## ULiNaF₆ [P4₂nm, no. 102]
r²SCAN+U results
electron density-of-states effective mass: 29 m0
300 K effective density of conduction-band states N_C: 3.9e+21 cm^-3
spacing of the two lowest conduction bands in the spin channel of the CBM: 0.00 eV
energy distance to the bottom of the conduction band of opposite spin: 0.65 eV
m_h* (DOS): 31 m0
effective density of states in the valence band at 300 K: 4.4e+21 cm^-3

## yttrium sesquisulfide (Y₂S₃) [P2₁/m, no. 11]
DFT-r2SCAN results
electron density-of-states effective mass: 0.96 m0
300 K effective density of conduction-band states N_C: 2.4e+19 cm^-3
energy of the next conduction band above the lowest one: 0.51 eV
effective mass (holes): 0.82 m0
m_h* (DOS): 1.2 m0
effective density of states in the valence band at 300 K: 3.4e+19 cm^-3